Q: What does r2SCAN+rVV10 give for a free-standing (010) film of 6 cation layers cut from non-polar orthorhombic (Pbcn) HfO2 (indexed on a 4.9 × 5.7 × 5.2 Å cell, with 1 H2O taken up on each face per 25 Å² cell) (remark: not checked against measurements; it may have no barrier to the lower form; only metastable)?
A: The average bond length in cation layer 1 from the surface (averaged over both surfaces) is 2.058 Å, the average bond length in cation layer 2 from the surface (averaged over both surfaces) is 2.081 Å and the average bond length in cation layer 3 from the surface (averaged over both surfaces) is 2.081 Å.

Task: estimate the r2SCAN+rVV10 result for a free-standing rutile (P42/mnm) GeO2(110) slab with 4 cation layers (2×1 slab model with a 36 Å² cross section, 2 NH3 added to each of its two faces) (remark: not checked against measurements).
Answer: average bond length in cation layer 1 from the surface (averaged over both surfaces) 1.898 Å and average bond length in cation layer 2 from the surface (averaged over both surfaces) 1.887 Å

Task: estimate the r2SCAN+rVV10 result for a freestanding SnO2 thin film with (001) surfaces and 6 cation layers derived from the orthorhombic α-PbO2-type structure (Pbcn) (indices based on a 4.7 × 5.7 × 5.2 Å unit cell, 2×1 supercell, coverage of 3 HF per 54 Å² on each side) (remark: not checked against measurements).
Answer: average bond length in cation layer 1 from the surface (averaged over both surfaces) 2.043 Å, average bond length in cation layer 2 from the surface (averaged over both surfaces) 2.060 Å and average bond length in cation layer 3 from the surface (averaged over both surfaces) 2.064 Å